CeLaH2Br4 (P-6m2) was studied in r2SCAN+rVV10, where its calculated electronic band gap equals 1.0 eV.
Within DFT-r2SCAN, the calcium nickel germanide Ca5Ni6Ge6 (Im-3m) is found to have a calculated electronic band gap of 0.0 eV.
the potassium barium rhodium oxide KBaRhO3 (C2/m) was studied in DFT-HSE06, where its calculated electronic band gap equals 2.0 eV.
Within DFT-HSE06, Cu9Ta16O48 (Fmmm) is found to have a calculated electronic band gap of 0.0 eV.
Within DFT-HSE06, C2H4LiN5O6 (C2/c) is found to have a calculated electronic band gap of 4.1 eV.
Within r2SCAN+U, FeBa3Ge5O14 (C2) is found to have a calculated electronic band gap of 1.4 eV.
Within DFT-HSE06, K2Li2SeS (P4mm) is found to have a calculated electronic band gap of 3.8 eV.
intermetallic La6In5Sn (Immm) was studied in DFT-r2SCAN, where its calculated electronic band gap equals 0.0 eV.